The neutral Al vacancy in tungsten aluminum boride MAB phase was studied in r²SCAN with the RPA's correction, where its Al vacancy formation energy with RPA correction equals 0.66 eV.